Computed values

Zr2N [R-3m] was studied in HSE06, where its frequency of the lowest Γ-point optical mode (negative values denote imaginary frequencies) equals 162.8 cm^-1.
Within r2SCAN+D4, LiBaOH [P4/nmm] is found to have a frequency of the lowest Γ-point optical mode (negative values denote imaginary frequencies) of 79.81 cm^-1, a relative permittivity ε_r (electronic contribution, averaged over directions) of 3.941, a mean long-wavelength refractive index of 1.985 and a refractive index difference n_e − n_o of 0.010.
Within PBEsol, L10 IrTa is found to have a frequency of the lowest Γ-point optical mode (negative values denote imaginary frequencies) of 126.1 cm^-1.
Within PET-OMat-S (machine-learned potential), AgCu [P6/mmm] (same cell size and shape as CuIn) is found to have a frequency of the lowest Γ-point optical mode (negative values denote imaginary frequencies) of -37.38 cm^-1.
Within r2SCAN, AuHfPt2 [I4/mmm] is found to have a frequency of the lowest Γ-point optical mode (negative values denote imaginary frequencies) of 108.6 cm^-1.
Within PBEsol, Cs2Rb2BeAsP [R3m] (+0.75% biaxial strain in the (0001) plane) is found to have a frequency of the lowest Γ-point optical mode (negative values denote imaginary frequencies) of 31.77 cm^-1.
Ag2CdGeSe2Te2 [C2] ((100) plane strained biaxially by -0.75%) was studied in r2SCAN, where its frequency of the lowest Γ-point optical mode (negative values denote imaginary frequencies) equals 27.63 cm^-1.
Ti2Sn2Te3SSe4 [P1] (+1.2% shear strain between [010] and [001]) was studied in HSE06, where its frequency of the lowest Γ-point optical mode (negative values denote imaginary frequencies) equals 30.45 cm^-1.
β-zinc molybdate (+3% [001] uniaxial strain, lateral dimensions fixed) was studied in r2SCAN, where its frequency of the lowest Γ-point optical mode (negative values denote imaginary frequencies) equals 71.63 cm^-1.
Cu2In2B [Immm] was studied in PBEsol, where its frequency of the lowest Γ-point optical mode (negative values denote imaginary frequencies) equals 91.63 cm^-1.
Within HSE06, Co2GaLiSe4 [I-42m] is found to have a frequency of the lowest Γ-point optical mode (negative values denote imaginary frequencies) of 85.12 cm^-1.
Al4As4GaInP2 [Cm] (same cell size and shape as InGaAl4P2Sb4) was studied in r2SCAN, where its frequency of the lowest Γ-point optical mode (negative values denote imaginary frequencies) equals 76.44 cm^-1.
seleninyl fluoride [Pca21] (at a pressure of 4 GPa) was studied in r2SCAN+D3(BJ), where its frequency of the lowest Γ-point optical mode (negative values denote imaginary frequencies) equals 44.12 cm^-1.
Within PET-MAD-S 1.6 (machine-learned potential), Au2CuGa3Sn3Zr3 [P-1] ((010) plane strained biaxially by -3%) is found to have a frequency of the lowest Γ-point optical mode (negative values denote imaginary frequencies) of 31.19 cm^-1.
CaCuAl [P4/nmm] was studied in PET-MAD-S 1.6 (machine-learned potential), where its frequency of the lowest Γ-point optical mode (negative values denote imaginary frequencies) equals 127.7 cm^-1.
Within r2SCAN, As2B3P2Sb [P3m1] (same cell size and shape as AlB3P2As2) is found to have a frequency of the lowest Γ-point optical mode (negative values denote imaginary frequencies) of -57.76 cm^-1.
Br5CdClRbY [P1] ([001] axis strained uniaxially by +1%) was studied in r2SCAN, where its frequency of the lowest Γ-point optical mode (negative values denote imaginary frequencies) equals 33.63 cm^-1, its relative permittivity ε_r (electronic contribution, averaged over directions) equals 2.856 and its mean long-wavelength refractive index equals 1.690.
Within PBEsol, ordered In0.25Ga0.75P0.25Sb0.75 [P3m1] ([0001] axis strained uniaxially by +2%) is found to have a frequency of the lowest Γ-point optical mode (negative values denote imaginary frequencies) of 30.23 cm^-1.
ordered Sr0.5Ca0.5GeSe2 [P2/m] was studied in r2SCAN, where its frequency of the lowest Γ-point optical mode (negative values denote imaginary frequencies) equals -54.73 cm^-1, its relative permittivity ε_r (electronic contribution, averaged over directions) equals 9.256 and its mean long-wavelength refractive index equals 3.042.
Within PET-OMAD-S (machine-learned potential), lanthanum oxide [R-3c] is found to have a frequency of the lowest Γ-point optical mode (negative values denote imaginary frequencies) of 99.29 cm^-1.
Within SOGGA11, B2PAs [P-4m2] (at 16 GPa) is found to have a frequency of the lowest Γ-point optical mode (negative values denote imaginary frequencies) of 228.9 cm^-1.
Within r2SCAN, coesite (silica) [C2/c] is found to have a frequency of the lowest Γ-point optical mode (negative values denote imaginary frequencies) of 79.53 cm^-1, a relative permittivity ε_r (electronic contribution, averaged over directions) of 2.538 and a mean long-wavelength refractive index of 1.593. Experiment gives it a refractive index of 1.596 (coesite, single value). Experiment gives SiO2 (amorphous) an electronic permittivity of 2.13.
Within HSE06+D3, 2H-CrS2 [P63/mmc] (+3.6% shear strain between [11-20] and [0001]) is found to have a frequency of the lowest Γ-point optical mode (negative values denote imaginary frequencies) of 17.64 cm^-1.
KAsF6 [R-3] was studied in PBEsol, where its frequency of the lowest Γ-point optical mode (negative values denote imaginary frequencies) equals 50.64 cm^-1.
Within r2SCAN+D3(BJ), gallium monochloride [C2/m] (applied [100]–[010] shear of +2.4%) is found to have a frequency of the lowest Γ-point optical mode (negative values denote imaginary frequencies) of 61.17 cm^-1.
Co2FeGa [P4/mmm] (same cell size and shape as Co2FeAl) was studied in HSE06, where its frequency of the lowest Γ-point optical mode (negative values denote imaginary frequencies) equals 152.2 cm^-1.
Within PET-MAD-S 1.6+D3(BJ) (machine-learned potential), ordered Hg0.75Cd0.25Se0.25Te0.75 [Pmm2] is found to have a frequency of the lowest Γ-point optical mode (negative values denote imaginary frequencies) of 19.61 cm^-1.
HgV3 [Pm-3n] was studied in HISS (remark: doubtful), where its frequency of the lowest Γ-point optical mode (negative values denote imaginary frequencies) equals 84.41 cm^-1.
Within PBEsol, Ca2Pt3Rh [R-3m] is found to have a frequency of the lowest Γ-point optical mode (negative values denote imaginary frequencies) of 78.89 cm^-1.
Within r2SCAN, Na2O4SbY [P2/m] is found to have a frequency of the lowest Γ-point optical mode (negative values denote imaginary frequencies) of -207.2 cm^-1, a relative permittivity ε_r (electronic contribution, averaged over directions) of 4.456 and a mean long-wavelength refractive index of 2.111.
Within PBEsol, Ga2S2Se [Cc] is found to have a frequency of the lowest Γ-point optical mode (negative values denote imaginary frequencies) of 59.82 cm^-1, a relative permittivity ε_r (electronic contribution, averaged over directions) of 6.731 and a mean long-wavelength refractive index of 2.595.
Within r2SCAN, AuInY [P-62m] (same cell size and shape as YPdIn) is found to have a frequency of the lowest Γ-point optical mode (negative values denote imaginary frequencies) of 75.02 cm^-1.